Calculations on a missing Y atom (v_{Y}) in cubic Y2O3 (on the Y site with 6 O neighbours at a mean 2.28 Å, net spin 1 μB at charge 0 and 0 μB at charge -1) with r²SCAN (remark: one charge is never the lowest (negative U); such values missed their lab check) yield an emission FWHM at 0 K for electron capture in charge state 0 of 0.59 eV. Calculations on a defect pair of an As substitutional on Si and a vanadium substitutional on Si in 4H-SiC (P6_3mc) (on the hexagonal site of Si and the quasi-cubic site of Si, net spin 0 μB at charge +2 and 1 μB at charge +1) with HSE (remark: the pair isn't bound at some charges; such values missed their lab check) yield an emission FWHM at 0 K for electron capture in charge state +2 of 0.40 eV. With HISS, we obtain for a defect pair of a N substitutional on O and a missing O atom (N_{O}–v_{O}) in sapphire (Al2O3) (net spin 1 μB at charge +2 and 0 μB at charge +1, in a metastable form at charge +1) (remark: such values missed their lab check) an emission FWHM at 0 K for electron capture in charge state +2 of 0.81 eV and an emission linewidth at 0 K for hole capture by the +1 charge state of 0.81 eV. Calculations on Si on Hf's site next to a vacancy of O in HfZrO4 (Pc) (on the O site with 2 Hf + 2 Zr neighbours at a mean 2.19 Å, net spin 1 μB at charge +1 and 0 μB at charge 0, in a metastable form at charge 0) with HSE (remark: one charge is never the lowest (negative U); the host also self-traps holes; such values missed their lab check) yield an emission linewidth at 0 K for hole capture by the 0 charge state of 0.49 eV. Calculations on a defect pair of substitutional Zn and substitutional Zn (Zn_{Si}–Zn_{Si}) in Si-I (net spin 2 μB at charge 0 and 1 μB at charge -1) with HISS (remark: the spin is unsure; such values missed their lab check) yield an emission FWHM at 0 K for electron capture in charge state 0 of 0.10 eV and an emission linewidth at 0 K for hole capture by the -1 charge state of 0.09 eV. With HISS, we obtain for a Mo substitutional on Zn (Mo_{Zn}) in wurtzite ZnO (P6_3mc) (net spin 0 μB at charge +4 and 1 μB at charge +3) (remark: an unsure charge correction; such values missed their lab check) an emission FWHM at 0 K for electron capture in charge state +4 of 0.50 eV. Calculations on Tc on Si's site in α-quartz SiO2 (P3221) (net spin 3 μB at charge 0 and 4 μB at charge -1) with r²SCAN (remark: such values missed their lab check) yield an emission FWHM at 0 K for electron capture in charge state 0 of 0.56 eV and an emission linewidth at 0 K for hole capture by the -1 charge state of 0.61 eV. Calculations on a defect pair of a N substitutional on O and a missing Ga atom (N_{O}–v_{Ga}) in beta-Ga2O3 (C2/m) (on the Ga site with 4 O neighbours at a mean 1.84 Å and the O site with 3 Ga neighbours at a mean 1.87 Å, net spin 1 μB at charge -1 and 0 μB at charge -2, in a metastable form at charge -2) with HISS (remark: one charge is never the lowest (negative U); the host also self-traps holes; such values missed their lab check) yield an emission linewidth at 0 K for hole capture by the -2 charge state of 0.53 eV. Calculations on Cu on Mg's site in MgO (Fm-3m) (net spin 2 μB at charge +1 and 1 μB at charge 0) with r²SCAN (remark: such values missed their lab check) yield an emission FWHM at 0 K for electron capture in charge state +1 of 0.70 eV. With DD-r2SCAN, we obtain for substitutional Zn (Zn_{C}) in cubic diamond (C) (net spin 3 μB at charge +1 and 2 μB at charge 0) (remark: the spin is unsure; such values missed their lab check) an emission FWHM at 0 K for electron capture in charge state +1 of 0.27 eV and an emission linewidth at 0 K for hole capture by the 0 charge state of 0.28 eV. With r²SCAN, we obtain for Cu on Zr's site in monoclinic ZrO2 (P21/c) (net spin 1 μB at charge -2 and 0 μB at charge -3) (remark: the host also self-traps holes; such values missed their lab check) an emission linewidth at 0 K for hole capture by the -3 charge state of 0.50 eV. Calculations on Ti on Hf's site next to interstitial H in monoclinic HfO2 (P21/c) (net spin 0 μB at charge +1 and 1 μB at charge 0, in a metastable form at charge +1) with DD-r2SCAN (remark: such values missed their lab check) yield an emission FWHM at 0 K for electron capture in charge state +1 of 0.60 eV. Calculations on a defect pair of a C substitutional on Si and a C substitutional on Si (C_{Si}–C_{Si}) in β-Si3N4 (net spin 1 μB at charge +1 and 0 μB at charge 0, in a metastable form at charge +1) with DD-r2SCAN (remark: the pair isn't bound at some charges; such values missed their lab check) yield an emission FWHM at 0 K for electron capture in charge state +1 of 0.66 eV. Calculations on a vanadium substitutional on Al in 2H-AlN (net spin 0 μB at charge +2 and 1 μB at charge +1) with HSE (remark: such values missed their lab check) yield an emission FWHM at 0 K for electron capture in charge state +2 of 0.64 eV. Calculations on an As substitutional on O (As_{O}) in c-In2O3 (net spin 1 μB at charge +4 and 0 μB at charge +3) with DD-r2SCAN (remark: it has rearranged away from the named sites; one charge is never the lowest (negative U); the host also self-traps holes; such values missed their lab check) yield an emission linewidth at 0 K for hole capture by the +3 charge state of 0.39 eV.